{"compound": "Pt3B", "space_group": "P6322, no. 182", "system": "selenium-on-boron substitution, site fraction 1/6", "method": "DFT (r2SCAN)", "DOS near E_F (about ±0.4 eV) [states/eV per atom]": 0.483}